DFT results

- triclinic Ca4TiN4(101) [P-1]: r2SCAN surface energy σ 1.1 J/m^2